Pb2SnO4 (I4/mmm) by AM05 → computed energy gap 2.12 eV
Be2HgZnS4 (Cm) by TASK → computed energy gap 2.94 eV
Al7P2N3Sb2 (Cm) by DFT-HSE06 → computed energy gap 0.00 eV
HfTa2Pt2S10 (C2/m), (001)-plane biaxial strain: +3% by DFT (LDA) → computed energy gap 0.00 eV
Y2ZrO3 (P-3m1) by DFT-HSE06 → computed energy gap 0.00 eV
CoPt2Ni5 (I4/mmm), -1.5% uniaxial strain along [001] by PBEsol+DMFT → computed energy gap 0.00 eV
SrNiGa6 (P4/mmm) by LDA (VWN) → computed energy gap 0.00 eV
Ti4CoSe8 (C2/m) by DFT (LDA) → computed energy gap 0.00 eV